Simulation summary

r²SCAN+rVV10, for the best-conducting or the mean polarisation predicts that In2SbTe (space group R-3m, #166) (remark: above a zero of ε1 at 1.20 eV that is too damped to count) has an energy of the first plasmon for the polarisation of highest conductivity or averaged over polarisations of 14.06 eV. r²SCAN predicts that Cu5CoGa2S8 (space group I-4m2) has an elastic shear modulus of 32 GPa and a Young's modulus of elasticity of 84 GPa. strained cells' levels (r²SCAN, without spin-orbit coupling) gives Ga4Sb3As (space group I-42m) an electron deformation potential of 7.0 eV. r²SCAN+U+rVV10 predicts that LiCuO2 (space group Fd-3m, #227) has a maximum local magnetic moment of 0.99 μB, a net magnetization of 0.69 T and an energy by which FM order is favored over the best competing order of 22 meV per magnetic atom. strained cells' levels (r²SCAN, without spin-orbit coupling) predicts that KBiTi2O6 (space group I4mm, #107) (temperature: 300, bands: hse06, carriers: holes, doping: 19) has a valence-band deformation potential of 1.0 eV. r²SCANh predicts that rock-salt SrTe has a static dielectric constant ε0 of 10.2. r²SCAN gives Lu5BiPtSn5O21 (space group P-3m1, #164) a heat of formation of -2.50 eV per atom. linear response in r²SCAN predicts that ScGe2 (space group Cmcm) (spin-orbit: if heavy) has an electron-phonon interaction constant λ of 0.50. HSE06 gives 3R β-In2Se3 a calculated Eg^dir of 0.88 eV and a calculated band gap with SOC of 0.33 eV. When it is measured, the smallest direct gap is 1.16 eV (β, in the basal plane, 300 K, E perpendicular to c, absorption) and the band gap is 1.42 eV (β, single crystal, extrapolated to 0 K, assuming intrinsic conduction, electrical conductivity). r²SCAN+rVV10 predicts that BaPt2P (space group I41/amd, #141) has a crystal density of 8.96 g cm⁻³, a formation energy with respect to competing phases of 18 meV/atom, a cohesive energy (E_coh) of 5.47 eV per atom and a total DOS at the Fermi energy of 0.30 per eV per atom. HSE06 predicts that La2(SO4)(SeO3)2 (space group C2/c, #15) (temperature: 300) has a κph at 300 K along the most thermally conductive direction, from the BTE at the HSE06 level of 0.94 W/m·K, an average lattice thermal conductivity without isotope scattering at 300 K from the Boltzmann transport equation using HSE06 of 0.80 W/m·K, a relative contribution of four-phonon processes to the scattering of heat-carrying modes at 300 K, from the Boltzmann transport equation with HSE06 of 31.2 %, a Λ at κ_cum/κL = 0.5 (HSE06 phonon BTE, 300 K) of 4.5 nm, a κL along a at 300 K (HSE06, BTE) of 0.73 W/m·K and a κph,b (300 K, HSE06 BTE) of 0.94 W/m·K. r²SCAN gives Mn4Al3Si5 (space group P2, #3) a heat of formation of -0.21 eV per atom. an optimally tuned hybrid with spin-orbit coupling predicts that LuCuZn2Te4 (space group R3m) has a calculated energy gap of 1.24 eV. phonons alone in PBEsol, with the spins held in order, at 300 K predicts that GdMnNi3Cu (space group R3m, #160) has a ρph(300 K) of 21.52 uOhm cm and a phonon-limited electron mean free path at 300 K of 12.2 nm. a learned potential, on a structure that the potential relaxed and DFT didn't predicts that VCoSn2 (space group Pnma) has a V_MLIP (MLIP-relaxed geometry, not DFT-relaxed) of 17.46 A^3/atom, a ΔEf with both energy and relaxation from an ML potential instead of DFT of 0.169 eV per atom and a ΔE_MLIP vs. competing phases (MLIP-relaxed, not DFT-relaxed) of 330 meV/atom. r²SCAN gives Au4Al3 (space group I4/mmm, #139) a crystal density of 12.49 g cm⁻³, a formation energy with respect to competing phases of 21 meV/atom, a cohesive energy (E_coh) of 3.85 eV per atom and a total DOS at the Fermi energy of 0.14 per eV per atom.